Compound; Symmetry; System; Theory; Remark; Result; experiment
Ag6InAl; P4/mmm; neutral Ag vacancy (next to 8 Ag and 4 Al), 32-atom cell, from the pure elements; DFT (r2SCAN); -; formation enthalpy 0.71 eV; -
L12 Pt3In; #221; -; SOGGA; -; electronic density of states near the Fermi level (within about 0.4 eV) 0.680 states/eV per atom; -
ordered CaMg0.5Zn1.5; #194; neutral antisite Zn on the Ca sublattice, 36-atom simulation cell; DFT-PBEsol; -; electronic density of states near the Fermi level (within about 0.4 eV) 0.531 states/eV per atom; -
BaCaZnS3; #63; neutral interstitial Ca, 36-atom simulation cell; DFT (r2SCAN); -; maximum atomic displacement in the host lattice 0.541 Å; -
PdZrWSe6; -; Sb atom occupying a Se lattice site (site 4 of 6) in a sheet, on 1 of 18 sublattice sites; DFT-PBEsol; -; substitution energy 0.76 eV; -
(11-20)-oriented RhCo5Ni surface; #160; film 3.8 angstroms in thickness; DFT (r2SCAN); -; surface formation energy 2.45 J/m2; -
Ti6NbBi; #38; -; PET-OMat-S (machine-learned potential); -; bulk modulus B 106 GPa; -
MgCdGe2P4; #82; -; HISS; -; "theoretical widest band gap in the vicinity of the Fermi level 2.410 eV; theoretical gap between the highest occupied and lowest unoccupied levels 2.410 eV"; -
(001)-oriented NaO2Cl surface; #15; film 11.4 angstroms in thickness; DFT-PBEsol; -; CBM depth below vacuum 2.54 eV; -
Ta4N5; -; (100) surface slab, around 14 angstroms thick, outermost nitrogen swapped out for oxygen; DFT-PBEsol; -; electronic density of states near the Fermi level (within about 0.2 eV) 0.336 states/eV per atom; -
Mo2Ir3Si4; #44; -; DFT (r2SCAN); -; electronic density of states near the Fermi level (within about 0.4 eV) 0.478 states/eV per atom; -
Hf3ZrC2N2; C2/m; (010) surface, 6.5 Å film; DFT (r2SCAN); -; workfunction 3.27 eV; -
In2Ga2P3As; #42; Sn atom occupying a Ga lattice site, on 1 of 8 sublattice sites; DFT-PBEsol; -; "theoretical widest band gap in the vicinity of the Fermi level 0.400 eV; theoretical gap between the highest occupied and lowest unoccupied levels 0.000 eV"; -
YbH2O2Cl; #11; -; hybrid DFT (HSE06); "doubtful; 4f levels left out"; theoretical energy band gap 6.27 eV; -
K2PdHg2Cl8; #12; -; DFT-PBEsol; -; formation energy per atom -1.09 eV per atom; -
Nb2Ni2GeSi; #26; -; HSE12; -; theoretical energy band gap 0.00 eV; -
Y4HfC3N2; #8; -; DFT (r2SCAN); -; "average distance from N to its 6 nearest neighbors 2.435 Å; average distance from C to its 6 nearest neighbors 2.478 Å"; -
(11-20)-oriented Ni5Cu surface; #187; film 3.7 angstroms in thickness; hybrid DFT (HSE06); doubtful: the cells may be in different spin or electronic states, so their differences needn't come from the stated change; "electronic density of states near the Fermi level (within about 0.2 eV) 0.194 states/eV per atom; near-E_F spin polarization 1.52 %; maximum local spin moment 1.103 μ_B"; -
pyrochlore potassium niobate; -; Hf atom occupying a Nb lattice site, on 1 of 8 sublattice sites; BEEF-vdW; -; "net spin magnetization integrated over the cell 0.998 μ_B; maximum local spin moment 0.055 μ_B"; -
In4Au3SnBi; #156; Ge atom occupying an In lattice site (site 4 of 4), on 1 of 16 sublattice sites; DFT-PBEsol; -; substitution energy 0.46 eV; -
Pt7Ag2; #162; -; hybrid DFT (HSE06); doubtful: it includes the strain energy of another functional's geometry; formation energy per atom 0.00 eV per atom; -
(11-20)-oriented Sc4InSnC2 surface; #187; film 5.0 angstroms in thickness; hybrid DFT (HSE06); doubtful; electronic density of states near the Fermi level (within about 0.2 eV) 0.163 states/eV per atom; -
Nb2W2S3Se5; #6; neutral missing W atom (next to 2 S and 4 Se), 24-atom simulation cell; rVV10; -; electronic density of states near the Fermi level (within about 0.4 eV) 0.401 states/eV per atom; -
IrNi5; #38; -; MS-B86bl; -; "electronic density of states near the Fermi level (within about 0.4 eV) 1.304 states/eV per atom; near-E_F spin polarization -45.62 %; maximum local spin moment 0.904 μ_B"; -
Cu2HgSnS4; #121; -; DFT (r2SCAN); -; "cell length a 5.592 Å; lattice constant c 10.92 Å"; a = 5.566 Å (tetragonal)
ScVO3; #62; -; r2SCAN+rVV10; -; net spin moment 0.40 μ_B/atom; -
Na3LiC2O6; #187; -; DFT (r2SCAN); doubtful: the cell and its end members may not have kept one structure; mixing energy relative to Na2CO3 and Li2CO3 in the P63/mmc structure 39.07 meV per atom; -
MoPd8; I4/mmm; -; PET-OMAD-S (machine-learned potential); -; mean atomic volume 14.5 Å³/atom; -
(010)-oriented Sc6Sb3AsSe2 surface; #12; film 17.7 angstroms in thickness; DFT-PBEsol; -; workfunction 3.79 eV; -
Co2Ni2InSnSb2; Pmm2; -; vdW-DF-cx; -; electronic density of states near the Fermi level (within about 0.4 eV) 0.808 states/eV per atom; -
Mg2LaSi2; I4/mmm; -; DFT (r2SCAN); -; electronic density of states near the Fermi level (within about 0.4 eV) 0.415 states/eV per atom; -
La2AgBi; #123; neutral interstitial La, 32-atom simulation cell; DFT (LDA); -; electronic density of states near the Fermi level (within about 0.4 eV) 0.863 states/eV per atom; -